Calculated properties

According to r²SCAN, O at the Σ5 (210)[001] symmetric tilt grain boundary in fcc Ir (substituting for Ir 1.1 Å from the boundary plane, one solute atom per 0.83 nm²) (remark: this method missed its lab check; the solute relaxes over 1 Å off that site) has a segregation energy from substitutional solution in bulk iridium (negative when the solute is bound) of -1.09 eV.